Simulation summary

MgZnO2:Sb (space group Pmc2₁) with Sb substituting 12.5% of Mg, [Sb_Mg] = 2.6×10²¹ cm⁻³, ordered alloy, charge-neutral dopants repeated periodically, cell at the pristine-host r2SCAN lattice, dopant site symmetry m (Cs), spin-orbit omitted | r2SCAN meta-GGA (remark: not checked against measurements; the host is distorted throughout the cell; another form is close in energy, and other methods may prefer it) | spin magnetic moment per dopant atom: 1 μB | atom-resolved magnetic moment M(Sb): 0.38 μB | magnetization on the sites adjacent to Sb: 0.22 μB
β-Ga2O3 in C2/m, Pb on Ga's site, on the Ga site with 6 O neighbours at a mean 2.00 Å, net spin 0 μB at charge +1 and 1 μB at charge 0 | r2SCAN meta-GGA (remark: one charge is never the lowest (negative U); from an extrapolated curve; such values missed their lab check) | relaxation energy in charge state 0, from the equilibrium geometry of charge state +1: 0.99 eV | Huang-Rhys parameter for charge state 0, from the relaxed geometry of charge state +1: 25